{"formula": "orthorhombic SnPb4Se2Te3(010)", "sg": "Imm2", "case": "slab thickness = 12.6 Å", "xc": "r2SCAN", "electron affinity [eV]": 3.3}
{"formula": "CsAgCdTe2", "sg": "I-4m2", "case": "Bi substituting for Te, 25% Bi", "xc": "WC", "calculated widest gap near the Fermi level [eV]": 0.466, "calculated gap between filled and empty levels [eV]": 0.000}